Computed values

| Compound | Space group | Case | Method | Result |
|---|---|---|---|---|
| Fe3Ge | Pm-3m, cubic | -2% axial strain in the [001] direction | PBEsol+DMFT | maximum dynamically screened moment of a d shell in the paramagnetic state 1.683 μ_B; largest instantaneous d-shell moment m_inst 2.249 μ_B |
| Cs4Ca4AsPSb2 | Aem2 | at 1.5 GPa | r2SCAN | calculated band gap 1.95 eV |